Calculated properties

crystal; symmetry; system; functional; result
tetragonal KTlCu₂O₂; P-4m2; temperature: 300; Boltzmann equation in PET-MAD, on a structure that the potential relaxed and DFT didn't; mean frequency-normalised phonon linewidth at 300 K from MLIP-based Boltzmann transport 8.10 %
monoclinic CsNiO₂; C2/m; temperature: 300; Boltzmann equation in PET-OMat, on a structure that the potential relaxed and DFT didn't; mean frequency-normalised phonon linewidth at 300 K from MLIP-based Boltzmann transport 8.32 %
orthorhombic KHgSbTe₃; Pnma; temperature: 300; Boltzmann equation in PET-MAD, on a structure that the potential relaxed and DFT didn't; mean frequency-normalised phonon linewidth at 300 K from MLIP-based Boltzmann transport 14.90 %
tetragonal TlInSe₂ (thallium indium selenide); I4/mcm; temperature: 300; Boltzmann equation in PET-MAD, on a structure that the potential relaxed and DFT didn't; mean frequency-normalised phonon linewidth at 300 K from MLIP-based Boltzmann transport 22.44 %
Rb2MgSnTe4; C2/c; temperature: 300; Boltzmann equation in PET-MAD, on a structure that the potential relaxed and DFT didn't; mean frequency-normalised phonon linewidth at 300 K from MLIP-based Boltzmann transport 12.48 %
tetragonal KNaCuAsS₄; I-4; temperature: 300; Boltzmann equation in PET-MAD, on a structure that the potential relaxed and DFT didn't; mean frequency-normalised phonon linewidth at 300 K from MLIP-based Boltzmann transport 9.45 %
ZnGe5As2; P-4m2; temperature: 300; Boltzmann equation in PET-MAD, on a structure that the potential relaxed and DFT didn't; "mean frequency-normalised phonon linewidth at 300 K from MLIP-based Boltzmann transport 0.59 %; coherence (tunnelling) conductivity normalised to total κL at 300 K (BTE, MLIP force constants) 0.44 %; four-phonon scattering fraction for heat-carrying phonons at 300 K (BTE, MLIP) 8.5 %; Λ50 at 300 K (phonon BTE, MLIP) 170.3 nm"
rhombohedral AlMoO₃; R3m; temperature: 300; Boltzmann equation in PET-OMat, on a structure that the potential relaxed and DFT didn't; "mean frequency-normalised phonon linewidth at 300 K from MLIP-based Boltzmann transport 0.52 %; coherence (tunnelling) conductivity normalised to total κL at 300 K (BTE, MLIP force constants) 0.38 %; four-phonon scattering fraction for heat-carrying phonons at 300 K (BTE, MLIP) 2.1 %; Λ50 at 300 K (phonon BTE, MLIP) 98.3 nm"
monoclinic Cs₂AuIn₂GaTe₆; C2/c; temperature: 300; Boltzmann equation in PET-MAD, on a structure that the potential relaxed and DFT didn't; mean frequency-normalised phonon linewidth at 300 K from MLIP-based Boltzmann transport 25.31 %
Ca2CdSb2; Cmc21; temperature: 300; Boltzmann equation in PET-MAD, on a structure that the potential relaxed and DFT didn't; mean frequency-normalised phonon linewidth at 300 K from MLIP-based Boltzmann transport 10.23 %
CsSnBi; Imm2; temperature: 300; Boltzmann equation in PET-MAD, on a structure that the potential relaxed and DFT didn't; mean frequency-normalised phonon linewidth at 300 K from MLIP-based Boltzmann transport 11.34 %
monoclinic Cs₂HgGeTe₄; C2/c; temperature: 300; Boltzmann equation in PET-MAD, on a structure that the potential relaxed and DFT didn't; mean frequency-normalised phonon linewidth at 300 K from MLIP-based Boltzmann transport 9.50 %
orthorhombic KTlTe; Pnma; temperature: 300; Boltzmann equation in PET-MAD, on a structure that the potential relaxed and DFT didn't; mean frequency-normalised phonon linewidth at 300 K from MLIP-based Boltzmann transport 7.32 %
rhombohedral MgInTeI; R3m; temperature: 300; Boltzmann equation in PET-OMat, on a structure that the potential relaxed and DFT didn't; mean frequency-normalised phonon linewidth at 300 K from MLIP-based Boltzmann transport 10.00 %
HgFe2O4; Fd-3m; temperature: 300, grain: 50; Boltzmann equation in PET-OMat, on a structure that the potential relaxed and DFT didn't; "mean frequency-normalised phonon linewidth at 300 K from MLIP-based Boltzmann transport 3.39 %; coherence (tunnelling) conductivity normalised to total κL at 300 K (BTE, MLIP force constants) 13.63 %; four-phonon scattering fraction for heat-carrying phonons at 300 K (BTE, MLIP) 8.5 %; Λ50 at 300 K (phonon BTE, MLIP) 5.8 nm"
orthorhombic TlAuS; Pbca; temperature: 300; Boltzmann equation in PET-MAD, on a structure that the potential relaxed and DFT didn't; mean frequency-normalised phonon linewidth at 300 K from MLIP-based Boltzmann transport 9.20 %
trigonal TlCu₃O₂; P-3m1; temperature: 300; Boltzmann equation in PET-MAD, on a structure that the potential relaxed and DFT didn't; mean frequency-normalised phonon linewidth at 300 K from MLIP-based Boltzmann transport 15.07 %
rhombohedral Pb₈MnSi₆O₂₁; R-3c; temperature: 300; Boltzmann equation in PET-OMat, on a structure that the potential relaxed and DFT didn't; mean frequency-normalised phonon linewidth at 300 K from MLIP-based Boltzmann transport 12.00 %
K2BaZnI6; Cmc21; temperature: 300; Boltzmann equation in PET-MAD, on a structure that the potential relaxed and DFT didn't; mean frequency-normalised phonon linewidth at 300 K from MLIP-based Boltzmann transport 6.53 %
MgMnAl2O6; R3; temperature: 300; Boltzmann equation in PET-OMat, on a structure that the potential relaxed and DFT didn't; "mean frequency-normalised phonon linewidth at 300 K from MLIP-based Boltzmann transport 0.91 %; coherence (tunnelling) conductivity normalised to total κL at 300 K (BTE, MLIP force constants) 1.99 %; four-phonon scattering fraction for heat-carrying phonons at 300 K (BTE, MLIP) 3.0 %; Λ50 at 300 K (phonon BTE, MLIP) 43.9 nm"
rhombohedral MgNiO₂; R-3m; temperature: 300; Boltzmann equation in PET-OMat, on a structure that the potential relaxed and DFT didn't; "mean frequency-normalised phonon linewidth at 300 K from MLIP-based Boltzmann transport 1.34 %; coherence (tunnelling) conductivity normalised to total κL at 300 K (BTE, MLIP force constants) 1.61 %; four-phonon scattering fraction for heat-carrying phonons at 300 K (BTE, MLIP) 6.9 %; Λ50 at 300 K (phonon BTE, MLIP) 30.7 nm"
monoclinic TlInTe₂ (thallium indium telluride); C2/c; temperature: 300; Boltzmann equation in PET-MAD, on a structure that the potential relaxed and DFT didn't; mean frequency-normalised phonon linewidth at 300 K from MLIP-based Boltzmann transport 20.82 %
trigonal HgTe (mercuric telluride); P3₁21; temperature: 300; Boltzmann equation in PET-MAD, on a structure that the potential relaxed and DFT didn't; mean frequency-normalised phonon linewidth at 300 K from MLIP-based Boltzmann transport 10.36 %
cubic Cs₂NaScBr₆; Fm-3m; temperature: 300; Boltzmann equation in PET-MAD, on a structure that the potential relaxed and DFT didn't; mean frequency-normalised phonon linewidth at 300 K from MLIP-based Boltzmann transport 15.80 %